Simulation summary

r2SCAN meta-GGA predicts that Mg$_2$CaBN$_3$ (No. 194) (-1.5% equibiaxial strain in (0001), other strain components zero) (remark: without LO-TO splitting) has a highest-frequency Γ mode without LO–TO splitting of 1802 cm^-1.
MS-PBEl gives NaLiH2S2 (C2) an effective mass of electrons of 0.50 m₀.
DD-r²SCANH+SOC gives BiGaF$_6$ (No. 148) a computed energy gap of 8.0 eV.
r2SCAN meta-GGA predicts that WB$_2$ (tungsten diboride) (No. 166) has a mass per unit volume of 12.46 g cm⁻³, a mean distance to the closest neighbouring atom of 1.935 Å, an a-axis lattice constant of 3.010 Å, a cell parameter along the c axis of 20.94 Å and a mean bond length between the W site and its 10 nearest neighbours of 2.340 Å. As measured, WB2 (hexagonal) has a density of 12.75 g/cm³.
r2SCAN meta-GGA predicts that Rh$_3$Al (No. 127) has a volume of 14 Å3/atom.
DFT (PBEsol) gives YBi$_3$O$_4$Se$_2$ (No. 38) a volume of 18 Å3/atom.
r2SCAN meta-GGA gives Be$_2$ZnSe$_3$ (No. 9) ((001)-plane biaxial strain: +3.6%) a volume of 20 Å3/atom.
PET-MAD-S 1.6 (machine-learned potential) predicts that LiLuSeTe (No. 156) has a formation energy per atom of -1.7 eV atom⁻¹.